Simulation summary

Compound	Symmetry	Method	Heat of formation [eV atom⁻¹]
Ag₃Pt₄	#139	r2SCAN	0.00